Calculated properties

| crystal | space group | case | theory | remark | result |
|---|---|---|---|---|---|
| Zn3MgNa2K2P4 | Fmm2, no. 42 | +1% axial strain in the [100] direction | r2SCAN | - | volume 22 Å³/atom |
| Ga2Li2Se3Te | C2, no. 5 | +2% isotropic strain within the (010) plane | r2SCAN | without LO-TO splitting | highest phonon wavenumber at q = 0 (without LO–TO splitting) 328 cm⁻¹ |
| chalcopyrite ZnSnN2 | I-42d | - | LDA | - | volume 13 Å³/atom |
| TaSe2 | R-3m, no. 166 | +1% isotropic strain within the (0001) plane | HISS | - | near-Fermi-level density of states (DOS, window half-width ≈ 0.2 eV) 0.462 states/eV per atom; average Fermi velocity 5.959 10⁵ m/s |
| tetragonal BaO2 | - | -3% isotropic strain within the (110) plane | PBEsol | - | lowest Γ-point phonon frequency excluding acoustic modes (imaginary reported as negative) 124.8 cm⁻¹ |
| GaCd2AgTe4 | I-42m, no. 121 | - | PET-OMat-S (machine-learned potential) | - | formation enthalpy -0.4 eV atom⁻¹ |
| In6PSb5 | C222, no. 21 | pressure: 0.5 GPa | PBEsol | - | volume 33 Å³/atom |
| Cu3Pd | Cmcm, no. 63 | - | AM05 | - | near-Fermi-level density of states (DOS, window half-width ≈ 0.2 eV) 0.337 states/eV per atom |